First-principles data

* BiCa2As in P4/mmm, Pb-for-Bi substitution, 1 in 8: HSE06 D(E) averaged from about 0.4 eV below to about 0.4 eV above EF 0.334 states/eV per atom
* ZnAuTi4 in P4/mmm, Nb-for-Ti substitution (next to 8 Ti and 4 Zn), 1 in 16: PET-OMAD-S (machine-learned potential) substitution energy 0.31 eV